W$_{5}$Ni$_{6}$Pd$_{7}$ (Pmmm) by r2SCAN => net moment 0.00 μB per atom
MoSn$_{15}$Ge$_{8}$Si$_{7}$As (P1) by r2SCAN => net moment 0.00 μB per atom
Fe$_{3}$PtC (Pm$\bar{3}$m) by r2SCAN => net moment 1.75 μB per atom
Y$_{6}$MoH$_{6}$O$_{6}$ (R$\bar{3}$) by r²SCAN+rVV10 => net moment 0.00 μB per atom
CsSc3HfS6 (P21/m) by r2SCAN => net moment 0.00 μB per atom
Ba$_{4}$Au$_{2}$Sc$_{2}$HfO$_{8}$ (C2/m) by r2SCAN => net moment 0.00 μB per atom
Cs$_{2}$SrF$_{4}$ (Cmce) by r²SCAN+rVV10 => net moment 0.00 μB per atom
stibioclaudetite (SbAsO3) (P21/c) by r²SCAN+rVV10 => net moment 0.00 μB per atom
Rb$_{3}$Y$_{18}$Sn$_{4}$Se$_{17}$ (Cm) by r2SCAN => net moment 0.00 μB per atom
Zr$_{7}$ReB$_{16}$ (P6/mmm) by r2SCAN => net moment 0.00 μB per atom
Sc$_{15}$As$_{8}$ (P$\bar{4}$m2) by r2SCAN => net moment 0.00 μB per atom
3R-NbS$_{2}$ (R3m) by vdW-DF-cx => net moment 0.00 μB per atom
Rh$_{3}$Si (I4/mcm) by r2SCAN => net moment 0.00 μB per atom
SiI2 (Pnma) by r²SCAN+rVV10 => net moment 0.00 μB per atom
LaRhAsO (P4/nmm) by r2SCAN (remark: the magnetic order is undecided) => net moment 0.07 μB per atom
GeNb$_{4}$Se$_{8}$ (P6$_{3}$mc) by r²SCAN+rVV10 => net moment 0.00 μB per atom